Calculated properties

r2SCAN+rVV10 predicts that tetragonal P42/nmc Hf₀.₅Zr₀.₅O₂ with Ge substituting 6.25% of the cations (clamped to the polar phase's (001) plane at -3% biaxial strain, in its own lowest orientation, one quasi-random Hf15Zr15Ge2O64 cell) (remark: the tetragonal cell is distorted, and is tetragonal only on average) has an effective coordination number of germanium of 4.0, a mean bond length at Ge sites of 1.771 Å, an effective coordination number of hafnium of 6.2, a mean bond length at Hf sites of 2.099 Å, an effective coordination number of zirconium of 6.5 and a mean bond length at Zr sites of 2.128 Å.
r2SCAN+rVV10 gives baddeleyite-type (P21/c) ZrO₂ with Ge substituting 6.25% of the cations and uncompensated vacancies on 3.12% of the O sites (stress-free, one quasi-random Zr30Ge2O62 cell) an effective coordination number of germanium of 3.0, a mean bond length at Ge sites of 1.963 Å, an effective coordination number of zirconium of 6.6, a mean bond length at Zr sites of 2.136 Å, an effective coordination number of oxygen of 3.3 and a mean bond length at O sites of 2.131 Å.
r2SCAN+rVV10 gives germanium-doped tetragonal ZrO₂ (P42/nmc) at 6.25% cation substitution, dopants stacked in consecutive adjacent cation planes normal to the polar structure's b axis (stress-free, Zr30Ge2O64 cell) an effective coordination number of germanium of 4.0, a mean bond length at Ge sites of 1.781 Å, an effective coordination number of zirconium of 6.8, a mean bond length at Zr sites of 2.156 Å, an effective coordination number of oxygen of 3.1 and a mean bond length at O sites of 2.106 Å.
r2SCAN+rVV10 gives La–Ge co-doped polar o-phase Hf₀.₅Zr₀.₅O₂ (Pca2_1) with La on 6.25% and Ge on 3.12% of cation sites, compensated by vacancies on 1.56% of O sites (stress-free, one quasi-random Zr15Hf14La2GeO63 cell) an effective coordination number of germanium of 4.9, a mean bond length at Ge sites of 1.863 Å, an effective coordination number of oxygen of 3.2 and a mean bond length at O sites of 2.127 Å.